Within r2SCAN with HSE06 band edges, the boron interstitial (B_i) in α-Si3N4 (remark: a lower state may be missing) is found to have a zero-phonon line for hole capture in charge state -1 of 3.53 eV, a reorganization energy for hole capture by the q = -1 defect of 0.78 eV and a PL FWHM (300 K, hole capture, initial charge -1) of 0.72 eV.
Within ωB97X-D3(BJ), the gas-phase silylation Ga(C2H5)3 + Si2H6 → Ga(C2H5)2(SiH3) + SiH3CH2CH3 is found to have an entropy of reaction at 298 K and 1 bar of 22.3 J/(mol K) and a ZPE contribution to the enthalpy of reaction of 2.8 kJ/mol.
A silicon substitutional on fluorine (Si_F) in rhombohedral YOF (using elemental reference phases for the atomic chemical potentials) was studied in r2SCAN with HSE06 band edges (remark: an unsure finite-size correction; not checked against measurements), where its defect formation energy E^f for a mid-gap Fermi level equals 8.84 eV and its most stable charge state with the Fermi level at midgap equals 3 e.
Within ωB97M-V/SMD//B3LYP-D4, HF2⁻ attack on SiH3–OSiH3 (molecular model of HSQ) in water with cleavage of the Si–O bond (3 extra explicit H2O, [etchant] = 1 M, associative pathway) (remark: this method missed its lab check) is found to have a Gibbs free energy of the reactant complex relative to the separated reactants at 25 °C of 34.0 kJ/mol, a free energy of TS1 with respect to the isolated reactants at 25 °C (Si–F formation with 2 H transfers) of 60.6 kJ/mol, a ΔG of the adduct intermediate with respect to the separate reactants at 25 °C of 32.0 kJ/mol, a Gibbs energy change from the separated reactants to transition state 2 (Si–O bond scission accompanied by 2 hydrogen transfers) at 25 °C of 45.2 kJ/mol and a relative free energy of the product complex (PC) at 25 °C, with the sum of the isolated reactants set to zero of 4.4 kJ/mol.
A Zn atom (bonded to 4 O at 1.93 to 2.03 Å) in amorphous oxide with a metal composition of In:Ga:Zn = 1:1:2 (quenched sample no. 2, free of defects) was studied in DFT (r2SCAN) (remark: such values missed their lab check; a learned potential made the glass), where its QCC C_Q for Zn-67 equals 17.9 MHz and its asymmetry parameter η of the electric field gradient tensor equals 0.60.
Within HSE06 on r2SCAN geometries, a Ga atom (bonded to 4 O; 3.56 Å from the defect) at interstitial H (charge +1; as a hydroxyl; nearest metals Zn at 2.4 Å, Zn at 2.6 Å, In at 2.7 Å, Ga at 3.0 Å and In at 3.0 Å) in amorphous InGaZnO4 (cooled at 270 K/ps) (remark: such values missed their lab check; a learned potential made the glass; includes a lasting rearrangement of the glass) is found to have a NQCC C_Q for Ga-71 of -22.8 MHz.
The reaction Ga(NMe2)2* + F* + Ga(NMe2)3(g) → Ga(NMe2)3* + GaF(NMe2)2(g) at a top Ga atom (originally bonded to 5 F) on GaF3(01-12) slab at its fivefold-coordinated site (2.01 nm² surface cell) was studied in HSE06-D3(BJ)//r2SCAN+rVV10 (remark: not checked against measurements; a state may be metastable), where its energy of reaction for ligand uptake equals -0.46 eV.
acetylacetone (enol) adsorbed on Si(111), with one CH3 on each top Si atom (molecular adsorbate, areal density 0.87 nm⁻²) was studied in r2SCAN+rVV10, where its shortest nonbonded H···H distance between adsorbate and surface equals 2.42 Å.